First-principles data

Cs<sub>2</sub>CaTa<sub>6</sub>Cl<sub>18</sub> (R-3) was studied in r2SCAN, where its mean Cs Bader volume equals 36.4 Å³, its mean Ca Bader volume equals 13.8 Å³, its mean Ta Bader volume equals 13.8 Å³ and its mean Cl Bader volume equals 28.2 Å³.
VNi6Cu2 (P-62m) was studied in r2SCAN, where its mean V Bader volume equals 9.0 Å³, its mean Ni Bader volume equals 11.3 Å³ and its mean Cu Bader volume equals 11.0 Å³.
FeF3 (Fd-3m) was studied in r2SCAN+U, where its mean Fe Bader volume equals 7.2 Å³ and its mean F Bader volume equals 14.8 Å³.
Within r2SCAN, Ca4PdN2 (Cmcm) is found to have a mean Ca Bader volume of 14.1 Å³, a mean Pd Bader volume of 36.2 Å³ and a mean N Bader volume of 22.0 Å³.